At the ωB97M-V//r²SCAN+rVV10 level, the reaction [C4H10O3P]* + Mo(CO)6 → [C4H10O3P]Mo(CO)5* + CO at a full inhibitor layer of butylphosphonic acid (bound by BuPO3H2 + OH* → PC4H10O3* + H2O; 3.4 per nm²), less one molecule per cell, on a-SiO₂ with an OH site density of 4.1 sites/nm² (cell footprint 1.45 nm²) (remark: not checked against measurements; an unconfirmed saddle; one patch of a glass that a learned potential made; the slab has a lower form) shows an ETS − E(separated reactants) of 0.41 eV and a transition-state energy relative to the adsorbed state of 1.40 eV.
At the ωB97M-V//ωB97X-D3(BJ) level, gaseous CH3C(CH2)(CH3)NH2 (remark: not checked against measurements) shows an ionization energy (adiabatic, cation rearranged) of 4.80 eV.